DFT (r2SCAN) run on Ru (space group P63/mmc), interstitial F finished: relaxation volume (216-site supercell) = 14.1 Å³, distance from the defect atom to the nearest Ru atom = 1.94 Å, Bader charge of the F defect atom = -0.70 e
PBE0-D3(BJ)//ωB97X-D3(BJ) run on the gas-phase dissociative ionization e⁻ + Mo(MeCp)(CO)(NO) → Mo(MeCp)(NO)⁺ + CO + 2 e⁻ (remark: not checked against measurements; the double hybrid and the other functionals disagree) finished: thermochemical threshold energy at 0 K = 8.44 eV
PBEsol ΔSCF on r2SCAN+rVV10 geometries run on clean (100) surface of MgO, surface Mg atom (bonded to 3 O, and to F of the adsorbate; 0.6 Å above the adsorbate-free surface's top heavy atom) beside reacted F2 (split into 2 × F (on Mg)), coverage 0.71 per nm² (remark: its lab check passed, but had no case like this; its calibration, in a metal, may not carry over; other products may be lower) finished: core-level Mg 2p3/2 binding energy (from the vacuum level of the adsorbate-free surface, calibrated to one measured line) = 54.21 eV
ωB97X-D3(BJ) run on gaseous Sc(SH), name: (sulfanyl)scandium (remark: a ground state's spin is unsure) finished: Hirshfeld charge on the Sc atom = 0.25 e, Hirshfeld charge on the sulfanyl ligand = -0.25 e
rev-vdW-DF2//r2SCAN+rVV10 run on NH2/NH-terminated amorphous Si3N4 (4.3 NH2/nm², 4.3 NH/nm²), reaction nPrCOOH → C4H7O2* + H* (by O-H scission, opening one of the surface's Si-N bonds; nPrCOOH = butanoic acid), 1.16 nm² cell (remark: r2SCAN+rVV10 missed its lab check on barriers; its edge-sharing tetrahedra may be unusually reactive; one patch of a glass that a learned potential made; the slab has a lower form) finished: activation barrier (from the adsorbed state) = 0.36 eV, transition-state energy (relative to the separated reactants) = -0.67 eV
DFT (r2SCAN) run on Ta substituting for Al at the Σ5 (310)[001] symmetric tilt grain boundary in CsCl-type RuAl, 1.18 solute atoms per nm² (remark: the solute's site lies off the boundary plane) finished: shortest Ta-Ru distance = 2.58 Å, shortest Ta-Al distance = 2.86 Å, Bader charge of the Ta solute = 1.42 e, expansion normal to the boundary, relative to the clean one = 0.05 Å
CCSD(T)//ωB97X-D3(BJ) run on the gas-phase dissociation GaMe(CF3) → Ga(CF3) + CH3 (remark: not checked against measurements) finished: bond dissociation energy at 0 K = 1.26 eV
r2SCAN+rVV10 run on SiH2 at the mono-H-terminated Si(111) surface, one H per topmost Si, coverage 0.87 per nm², reacted: SiH3 (with H from the surface, on Si) (remark: not checked against measurements) finished: reactive adsorption energy from the gas (negative if exothermic) = -3.01 eV
RPBE//rev-vdW-DF2 run on Co(0001): cyclo[CH2CH2CH2CH2CH2]* → cyclo[CH2CH2CH2CH2CH]* + H* (remark: the reactant is unbound in this method, so this means little) finished: activation barrier from the adsorbed reactant = 1.15 eV
ωB97M-V//r2SCAN+rVV10 run on otherwise H-covered AlN(0001)-(2×2) N-adatom surface, reaction Cl* + H* → HCl(g) (recombinative desorption) at an adatom and the nearest rest atom (N-H and Al-Cl), 1.00 nm² cell (remark: not checked against measurements) finished: reaction energy (to the separated products) = 5.03 eV
rev-vdW-DF2//r2SCAN+rVV10 run on uncovered Rh(111) surface, reaction MoO2Cl2 → MoO2Cl* + Cl* (dissociative adsorption), 0.99 nm² cell (remark: not checked against measurements; its electronic state is in doubt; r2SCAN+rVV10's magnetism here may be an artefact) finished: reaction energy (from the separated reactants to the product) = -2.54 eV, reaction energy (from the separated reactants to the product, at the best site found) = -2.66 eV
r2SCAN+rVV10 run on single Cu adatom at an Ta-substituted B-type step of Cu(111), with every second edge atom replaced by Ta (remark: this method missed its lab check on metal adatoms; the adatom is metastable, as it's lower once it enters or rearranges the surface; the added element's arrangement is assumed) finished: adsorption energy at the step's foot, from the free atom (negative if bound) = -4.067 eV
DFT (r2SCAN) run on a-InGaO (In:Ga = 1:1), In atom (bonded to 5 O; 3.98 Å from the defect) at an O vacancy holding one H (charge -1; as H on metal; the missing O was bonded to 3 In and 1 Ga; nearest metals Ga at 1.7 Å, In at 1.8 Å, In at 2.5 Å, Ga at 3.6 Å and Ga at 3.7 Å) (remark: such values missed their lab check, which had only other elements; a learned potential made the glass; metals trap two of the electrons, and in HSE06 such forms are almost never as stable as charge +1) finished: quadrupole coupling C_Q of ¹¹⁵In = -376 MHz, field-gradient asymmetry η = 0.68
hybrid DFT (HSE06) run on α-GeTe (space group #160), iron-for-germanium substitution, with the pure elements as reservoirs (remark: a hybrid suits this metal reservoir poorly; not checked against measurements) finished: formation energy with Fermi level in mid gap = -0.24 eV, most stable charge with Fermi level in mid gap = 0.00 e, formation energy with Fermi level at valence band top (charge 0) = -0.24 eV, formation energy with Fermi level at valence band top (charge -1) = 0.42 eV
r2SCAN+rVV10 run on tetragonal (P42/nmc) Hf0.5Zr0.5O2 with uncompensated O vacancies on 3.12% of the O sites, clamped to the polar phase's (111) plane at 0% biaxial strain, in its own lowest orientation, one quasi-random Hf16Zr16O62 cell finished: density = 8.307 g/cm³, effective polar phonon frequency = 179 cm-1
HSE06-D3//r2SCAN+rVV10 run on (benzene)(1,3-cyclohexadiene)ruthenium adsorbed on α-cristobalite SiO2(101) with 2.4 OSiMe3 and 2.4 OH per nm², coverage 0.61 per nm², intact (remark: not checked against measurements; one of several forms of this termination) finished: adsorption energy (negative if bound) = -0.59 eV
scalar-relativistic MP2 run on single gas-phase pair of neutral Ni and Pt atoms, lowest electronic state found, relative to the separate atoms (remark: not checked against measurements; lacks spin-orbit coupling, which matters here; less sure, as one determinant describes the pair poorly) finished: interaction energy (1.8 Å apart) = 0.682 eV, interaction energy (2 Å apart) = -1.705 eV
DFT (r2SCAN) run on Rh at an Ru site in a-Ru37Ta37N26, mean over sites (remark: a learned potential made the glass) finished: Bader charge of Rh = -0.66 e, Bader volume of Rh = 16.6 Å³, magnetic moment of Rh = 0.0 μB, distance from Rh to its nearest atom = 2.30 Å
r2SCAN+rVV10 run on wurtzite Al0.75Sc0.25N alloyed with Lu at 8.33% of the cation sites, stress-free, one quasi-random Al32Sc12Lu4N48 cell, single domain (remark: not checked against measurements) finished: elastic constant C11 = 303 GPa, elastic constant C12 = 150 GPa, elastic constant C13 = 131 GPa, elastic constant C33 = 222 GPa, elastic constant C44 = 100 GPa
r2SCAN+rVV10 run on otherwise clean Ge(001)-2×1 under −1.5% in-plane strain, reaction PH2* → PH* + H* (decomposition of an adsorbed fragment; the group's H moves to a surface Ge atom that is two bonds from its site, and its P atom bonds to a surface Ge atom that is two bonds from its site) at the two atoms of one dimer (Ge-PH2 and Ge-H), 2.48 nm² cell (remark: its electronic state is in doubt) finished: H-Ge distance at the transition state (a bond that the reaction forms) = 1.63 Å, P-Ge distance at the transition state (a bond that the reaction forms) = 5.14 Å, P-H distance at the transition state (a bond that the reaction breaks) = 2.22 Å, lower bound on the transition state's imaginary frequency = 573 cm-1
PBEsol at r2SCAN's lattice run on 4H-SiC, interstitial hydrogen atom adjacent to a phosphorus-for-carbon substitution, 4H polytype, charge 0, Cs symmetry, local vibrational mode: the highest of 3, mainly a stretch of Si-H finished: harmonic wavenumber = 1928 cm-1
rev-vdW-DF2 run on transfer of one H atom from adsorbed cyclo[CH(SiH2)CHCHCHCH] to the surface, giving cyclo[CH(SiH)CHCHCHCH]*, on the silicon-terminated (111) facet of NiSi2 (remark: not checked against measurements) finished: reaction energy (each species adsorbed separately) = 0.07 eV
r2SCAN+rVV10 run on Pca2₁ ZrO2 with 9.38% Pb on cation sites, compensated by vacancies on 4.69% of O sites, stress-free, one quasi-random Zr29Pb3O61 cell, uniform polarization reversal with oxygen crossing the cation planes, through Pbcm finished: volume per cation site (at the transition state) = 33.80 Å³, calculated band gap (at the transition state) = 3.12 eV
HSE06 (partly with r2SCAN force constants) + T-matrix and Boltzmann transport run on ZnInGaO4 (space group R3m), vacancy on O's site, ordered model, (3 Ga + 1 Zn)-coordinated O site, charge +2, no free-carrier scattering, 1e20 defects/cm³ (remark: the same calculation in r2SCAN missed its lab check on dopants that give free carriers; the defect's scattering is probably a little low; the change in the bonds probably reaches beyond the atoms calculated; the real, disordered material conducts heat much less well; a lower structure may have been missed; this charge state may not be the stable one) finished: mean phonon-defect scattering rate (0.5 THz) = 0.032 ns⁻¹, mean phonon-defect scattering rate (1 THz) = 0.47 ns⁻¹, mean phonon-defect scattering rate (1.5 THz) = 2.3 ns⁻¹, mean phonon-defect scattering rate (2 THz) = 7.0 ns⁻¹, mean phonon-defect scattering rate (3 THz) = 61 ns⁻¹, mean phonon-defect scattering rate (4 THz) = 75 ns⁻¹
hybrid DFT (HSE06) run on oxygen interstitial close to the amorphous Al2O3/amorphous InGa3Zn2O8 interface, 0.9 Å into the amorphous InGa3Zn2O8 from interface 2, bonded to 1 Al + 1 Ga + 1 O at charge +2, bonded to 1 Ga + 1 In + 1 Zn at charge -2 (remark: one site in one model) finished: net spin moment (charge state +1) = 1 μB, length of the O atom's shortest bond, to Al (charge state +1) = 1.835 Å, intrinsic atomic orbital (IAO) charge of the O atom (charge state +1) = -0.76 e, largest Hirshfeld spin of one atom, on O (charge state +1) = 0.68 μB
r2SCAN+rVV10 on r2SCAN geometries run on Ru interstitial in amorphous SiBCN with an H content of 8%, charge 0, mean over cells' lowest sites (remark: not checked against measurements; the glass is a bond-switching model; the guest binds to a flaw of the glass in some cells; the glass settled further in some cells) finished: solution energy (against bulk Ru) = 0.83 eV, solution energy (against a free Ru atom) = -5.84 eV
ωB97M-V/SMD//B3LYP-D4 with 12 explicit outer waters and a learned potential's vibrations run on aqueous conversion of [Sn(C2H3N3)(OH)(H2O)2]⁺ (seesaw, singlet, ligand bound by 1 ring N, protonated at ring N) to [Sn(C2H3N3)(OH)(H2O)3]⁺ (square pyramidal, singlet, ligand bound by 1 ring N, protonated at ring N), balanced by liquid water; ligand, in any protonation state: 1,2,4-triazole (remark: not checked against measurements; unsure by about 10 kJ/mol) finished: standard Gibbs energy change at 25 °C = 2.0 kJ/mol
PW6B95-D3(BJ)//ωB97X-D3(BJ) run on reactant complex (RC) of the oxidative addition Ni(CO)3(g) + Si2H6(g) → Ni(SiH3)2(CO)3(g), singlet (remark: not checked against measurements) finished: enthalpy at 298 K relative to the separated reactants = -33.3 kJ/mol
hybrid DFT (HSE06) run on near-interfacial V_O in an amorphous HfO2/SiO2 bilayer, both layers amorphous, 5.5 Å into the amorphous HfO2 from interface 1, at a site bonded to 3 Hf (remark: one site in one model; a lower structure may be missing; this method missed its lab check) finished: transition level above valence band of amorphous HfO2 (+2/+1) = 3.72 eV, transition level below conduction band of amorphous HfO2 (+2/+1) = 1.84 eV, transition level above valence band of amorphous SiO2 (+2/+1) = 4.46 eV, transition level below conduction band of amorphous SiO2 (+2/+1) = 3.01 eV
r2SCAN-D4/SMD//B3LYP-D4 with no outer waters and a literature proton hydration energy run on aqueous half-reaction [Cu(S2O3)(H2O)3] + e⁻ ⇌ [Cu(S2O3)(H2O)3]⁻, ligand, in any protonation state: thiosulfate (remark: the same calculation in ωB97M-V/SMD missed its lab check; the method's mean absolute error on like measurements is 0.26 V) finished: standard reduction potential vs SHE = 0.16 V
B2GP-PLYP-D3(BJ)//ωB97X-D3(BJ) run on gaseous LaBr, name: lanthanum monobromide (remark: not checked against measurements; spin-contaminated) finished: anion vertical detachment energy = 0.96 eV
optB88-vdW//rev-vdW-DF2 run on loss of one H atom from adsorbed H2O to the surface, forming OH* and H*, on Al-terminated CuAl2(001) (θ phase) (remark: not checked against measurements) finished: reaction energy (each species adsorbed separately) = -1.11 eV